Simulation summary

Hf2TiVN4 (space group R-3m), (11-20) surface, d_slab = 4.6 Å | PBEsol | workfunction 3.48 eV
Ag5Cu4 (space group P31m), (10-10) surface, d_slab = 8.3 Å | PBEsol | workfunction 4.34 eV